When the Zr_{Al}-Hf_{Al} complex in AlN (charge 0, spin 1, about Cs symmetry, nucleus: Al with 4 N at 1.85 to 1.89 Å, 3.23 Å from the atom with the most spin, mean of 2 alike) is calculated with r²SCAN on HSE06 geometries (remark: the ground state is unsure; the isotropic part lacks core polarization), the ²⁷Al isotropic hyperfine coupling constant is 12.3 MHz and the ²⁷Al dipolar hyperfine coupling b (A_∥ = a_iso + 2b) is 0.82 MHz.